rSCAN run on SrYAu2Ga2 (space group P-3m1, #164) finished: density of states within about 0.2 eV of the Fermi level = 0.475 states/eV per atom
DFT (PBEsol) run on BaSrAu4 (space group Immm) finished: density of states within about 0.2 eV of the Fermi level = 0.308 states/eV per atom, shear modulus (Hill average) = 19.37 GPa, Young's modulus (Hill average) = 52.14 GPa, Poisson's ratio (Hill average) = 0.346, longitudinal speed of sound in a polycrystal = 2.756 km/s, transverse speed of sound in a polycrystal = 1.338 km/s
hybrid DFT (HSE06) run on RhIr7 (space group Fm-3m) finished: density of states within about 0.2 eV of the Fermi level = 0.772 states/eV per atom, shear modulus (Hill average) = 247.4 GPa, Young's modulus (Hill average) = 611.4 GPa, elastic constant C11 = 652.4 GPa, elastic constant C12 = 252.2 GPa, elastic constant C44 = 285.0 GPa
rev-vdW-DF2 run on Mg2Y2LuIn (space group P-3m1, #164), under biaxial strain of +1.5% in the (0001) plane, other dimensions fixed finished: density of states within about 0.2 eV of the Fermi level = 0.845 states/eV per atom
HISS run on Hf2CuPdAl2 (space group C2/m, #12) finished: density of states within about 0.2 eV of the Fermi level = 0.665 states/eV per atom
r²SCAN+SOC run on VPd2Pt (space group P4/mmm), -1.6% biaxial strain in the (100) plane finished: density of states within about 0.2 eV of the Fermi level = 0.872 states/eV per atom, largest spin moment on one atom = 1.627 μB, largest orbital moment on one atom, in size = 0.070 μB
r²SCAN+SOC run on NbPt2 (space group Immm, #71), (001) biaxial strain, ε = +1.6% finished: density of states within about 0.2 eV of the Fermi level = 0.584 states/eV per atom, mean Fermi velocity = 5.708 10⁵ m/s, energy relative to the unstrained cell = 11.91 meV/atom, mean in-plane stress, positive in tension = 7.278 GPa
rMS-RPBEl run on TaPtNi2 (space group I4/mmm, #139) finished: density of states within about 0.2 eV of the Fermi level = 0.392 states/eV per atom, mean Fermi velocity = 4.437 10⁵ m/s
r²SCAN+rVV10 run on CaPtP (space group I4_1md, #109) finished: density of states within about 0.2 eV of the Fermi level = 0.310 states/eV per atom
LDA+SOC run on alpha-Sn (space group Fd-3m), -0.8% uniaxial strain along [001] finished: density of states within about 0.2 eV of the Fermi level = 0.089 states/eV per atom
hybrid DFT (HSE06) run on LaAg4Zn2 (space group I4/mmm, #139) finished: density of states within about 0.2 eV of the Fermi level = 0.407 states/eV per atom
r²SCAN+SOC run on Mg2La2Pd (space group I4/mmm, #139), (001) biaxial strain, ε = +3% (remark: doubtful) finished: density of states within about 0.2 eV of the Fermi level = 0.764 states/eV per atom
OFR2 run on TiGaSb (space group P4/nmm, #129) finished: density of states within about 0.2 eV of the Fermi level = 0.839 states/eV per atom
mBEEF run on Ta2CuPdAl2 (space group C2/m) finished: density of states within about 0.2 eV of the Fermi level = 0.634 states/eV per atom
HISS run on Zr2PdN (space group P6_3/mmc, #194) finished: density of states within about 0.2 eV of the Fermi level = 0.609 states/eV per atom
DFT (r2SCAN) run on Ti2Ni (space group I4/mmm, #139), (001) biaxial strain, ε = +2.4% finished: density of states within about 0.2 eV of the Fermi level = 0.692 states/eV per atom, mean Fermi velocity = 3.765 10⁵ m/s, energy relative to the unstrained cell = 10.50 meV/atom, mean in-plane stress, positive in tension = 4.957 GPa
LDA+SOC run on HfZr4Cu (space group P4/mmm, #123), in the HfZr4Ag lattice finished: density of states within about 0.2 eV of the Fermi level = 1.227 states/eV per atom
DFT (r2SCAN) run on MoP2 (space group Cmc21) finished: density of states within about 0.2 eV of the Fermi level = 0.160 states/eV per atom
DFT-LDA run on Pt2ZrS3Se3 (space group P3m1, #156), 2 GPa finished: density of states within about 0.2 eV of the Fermi level = 0.130 states/eV per atom
DFT (r2SCAN) run on GeMoCSn (space group P-4m2) finished: density of states within about 0.2 eV of the Fermi level = 0.420 states/eV per atom
HISS run on Ba2ScTiO6 (space group Fm-3m, #225) finished: density of states within about 0.2 eV of the Fermi level = 0.526 states/eV per atom
r²SCAN+rVV10 run on V4Ni (space group C2/m, #12), (001) biaxial strain, ε = +1.5% finished: density of states within about 0.2 eV of the Fermi level = 0.980 states/eV per atom, energy relative to the unstrained cell = 4.992 meV/atom, mean in-plane stress, positive in tension = 4.576 GPa
WC run on Hf2GeN (space group P6_3/mmc, #194), (0001) biaxial strain, ε = -2.4% finished: density of states within about 0.2 eV of the Fermi level = 0.338 states/eV per atom
DFT (PBEsol) run on LuCuNO (space group P4/mmm, #123) finished: density of states within about 0.2 eV of the Fermi level = 0.528 states/eV per atom, mean Fermi velocity = 3.579 10⁵ m/s, shear modulus (Hill average) = 93.52 GPa, Young's modulus (Hill average) = 238.9 GPa, elastic constant C11 = 288.1 GPa, elastic constant C12 = 100.1 GPa
MS-B86bl run on Zr4PdAu (space group I422) finished: density of states within about 0.2 eV of the Fermi level = 1.041 states/eV per atom
DFT (r2SCAN) run on Mg4RhNi (space group I422, #97) (remark: doubtful) finished: density of states within about 0.2 eV of the Fermi level = 0.440 states/eV per atom
DFT (PBEsol) run on VCoGa2 (space group P4/mmm, #123) finished: density of states within about 0.2 eV of the Fermi level = 0.625 states/eV per atom, mean Fermi velocity = 2.986 10⁵ m/s, shear modulus (Hill average) = 78.03 GPa, Young's modulus (Hill average) = 204.4 GPa, elastic constant C11 = 284.9 GPa, elastic constant C12 = 101.1 GPa
TM run on Al2SbAs (space group P4/mmm), +1.2% uniaxial strain along [110] finished: density of states within about 0.2 eV of the Fermi level = 0.505 states/eV per atom, mean Fermi velocity = 6.149 10⁵ m/s, energy relative to the unstrained cell = 1.154 meV/atom, uniaxial stress, positive in tension = 1.657 GPa
r²SCAN-L run on IrPt2Pd (space group P4/mmm, #123) finished: density of states within about 0.2 eV of the Fermi level = 1.779 states/eV per atom, mean Fermi velocity = 2.802 10⁵ m/s
BLYP run on CmNi2 (space group Fd-3m, #227) finished: density of states within about 0.2 eV of the Fermi level = 0.495 states/eV per atom, largest spin moment on one atom = 6.594 μB
r²SCAN+D3(BJ) run on BaAgGa3 (space group I4mm) finished: density of states within about 0.2 eV of the Fermi level = 0.390 states/eV per atom
DFT (r2SCAN) run on D022 vanadium trialuminide (space group I4/mmm, #139), [100]–[001] shear strain: +4.5% finished: density of states within about 0.2 eV of the Fermi level = 0.216 states/eV per atom, mean Fermi velocity = 2.029 10⁵ m/s, energy relative to the unstrained cell = 10.58 meV/atom, shear stress = 5.223 GPa